Computed values

With DFT-LDA, we obtain for cubic BaCaRuAlO6 [F-43m] (remark: not the ground state; doubtful: the cell and its end members may not have kept one structure) an energy of mixing from Ba2RuAlO6 and Ca2RuAlO6 in the Fm-3m structure of 26.52 meV/atom.